Simulation summary

According to G₀W₀@r2SCAN, trigonal strontium bismuth oxide SrBi₂O₆ (space group P-31m) has a calculated smallest vertical QP gap minus fundamental QP gap (G₀W₀ without e–h interaction) of 0.22 eV.

At the DFT-r2SCAN level, tetragonal HfPd₉Sn₂ intermetallic (space group P4/mmm) shows a calculated energy band gap of 0.0 eV.